Calculated properties

We ran r2SCAN on HSE06 geometries on an oxygen interstitial defect complexed with scandium substituting for silicon in 4H-SiC (4H polytype, charge 0, spin 1/2, on the quasi-cubic site of Si, about Cs symmetry, nucleus: C with 1 O at 1.36 Å, 2 Si at 1.83 Å and 1 Sc at 2.42 Å, with the most spin) and found that its Voronoi atomic spin population ρ is 0.610 electrons. When palladium substituting for hafnium in monoclinic HfO2 (charge +1, spin 1/2, about C1 symmetry, nucleus: Pd with 6 O at 1.94 to 2.11 Å, part of the defect, 2.01 Å from the atom with the most spin) is calculated with HSE06, the Voronoi atomic spin population ρ is 0.050 electrons, the s-orbital spin population in the atom's PAW sphere is -0.001 electrons, the p-orbital spin population in the atom's PAW sphere is -0.003 electrons and the d-projected spin magnetization within the atom's PAW sphere is 0.054 electrons. When substitutional sulfur complexed with substitutional platinum in c-Si (charge +1, spin 1/2, about C1 symmetry, nucleus: Si with 4 Si at 2.35 to 2.37 Å, 5.92 Å from the atom with the most spin) is calculated with PBEsol on HSE06 geometries, the Voronoi atomic spin population ρ is 0.024 electrons. When substitutional chromium in C [No. 227] (charge -1, spin 1/2, about D2d symmetry, nucleus: Cr with 12 C at 1.78 to 2.57 Å, part of the defect and with the most spin) is calculated with PBEsol on HSE06 geometries, the Voronoi atomic spin population ρ is 0.911 electrons. When silicon substituting for hafnium complexed with silicon substituting for hafnium in ordered Hf0.5Zr0.5O2 [No. 7] (polar orthorhombic phase, Hf and Zr in alternate (001) planes, charge -1, spin 1/2, about C1 symmetry, nucleus: Si with 5 O at 1.71 to 1.83 Å, part of the defect, 6.45 Å from the atom with the most spin) is calculated with HSE06 (remark: this charge is never the stable one), the Voronoi atomic spin population ρ is 0.000 electrons. We ran r2SCAN on HSE06 geometries on substitutional silicon complexed with substitutional nitrogen in diamond-cubic Ge (at the measured lattice, charge 0, spin 1/2, about Cs symmetry, nucleus: Ge with 4 Ge at 2.45 Å, 4.0 Å from the atom with the most spin) and found that its Voronoi atomic spin population ρ is 0.038 electrons. When Pt on Zr's site in monoclinic ZrO2 [P21/c] (charge +2, spin 1, about C1 symmetry, nucleus: Zr with 7 O at 2.06 to 2.26 Å, 4.33 Å from the atom with the most spin) is calculated with PBEsol on HSE06 geometries (remark: a lower, rearranged state exists), the Voronoi atomic spin population ρ is 0.001 electrons. When tungsten substituting for silicon in zinc-blende Si0.5Ge0.5 [No. 216] (an ordered alloy, charge 0, spin 1, about Td symmetry, nucleus: Ge with 3 Si at 2.40 Å and 1 W at 2.49 Å, 2.49 Å from the atom with the most spin, mean of 4 alike) is calculated with PBEsol on HSE06 geometries, the Voronoi atomic spin population ρ is 0.027 electrons. We ran r2SCAN on HSE06 geometries on chromium substituting for lanthanum in A-type La2O3 (charge -2, spin 5/2, about C1 symmetry, nucleus: Cr with 2 O at 2.03 Å, part of the defect and with the most spin) (remark: this charge is never the stable one; the ground state is unsure) and found that its Voronoi atomic spin population ρ is 4.380 electrons. We ran HSE06 on a phosphorus antisite on the indium site in zinc-blende InP [No. 216] (charge +1, spin 1/2, about C3v symmetry, nucleus: In with 4 P at 2.56 Å, 6.46 Å from the atom with the most spin, mean of 3 alike) (remark: its structure isn't quite that of the measured centre) and found that its Voronoi atomic spin population ρ is 0.006 electrons, its s-orbital spin population in the atom's PAW sphere is 0.002 electrons, its p-orbital spin population in the atom's PAW sphere is 0.004 electrons and its d-projected spin magnetization within the atom's PAW sphere is 0.001 electrons. When Al on Si's site next to Ti on Si's site in beta-Si3N4 [P63/m] (charge 0, spin 1/2, about C1 symmetry, nucleus: Si with 4 N at 1.72 to 1.77 Å, 1.77 Å from the atom with the most spin, the lower in isotropic coupling's size of 2 such) is calculated with HSE06, the Voronoi atomic spin population ρ is 0.001 electrons, the s-orbital spin population in the atom's PAW sphere is -0.003 electrons, the p-orbital spin population in the atom's PAW sphere is -0.007 electrons and the d-projected spin magnetization within the atom's PAW sphere is 0.005 electrons.